| Compound | Case | Functional | Remark | ¹⁷O quadrupolar coupling constant C_Q [MHz] | Asymmetry parameter of the nuclear quadrupole interaction |
|---|---|---|---|---|---|
| amorphous InGaZnO4 (cooled at 3 K/ps) | O atom (bonded to 3 In and 1 Zn; 2.78 Å from the defect) at an O vacancy holding two H (charge 0; as two H on metals; the missing O was bonded to 1 In, 1 Ga and 1 Zn; nearest metals Zn at 2.1 Å, In at 2.1 Å, Zn at 2.7 Å, Ga at 3.0 Å and Ga at 3.1 Å) | DFT-r2SCAN | such values missed their lab check; a learned potential made the glass | -1.97 | 0.19 |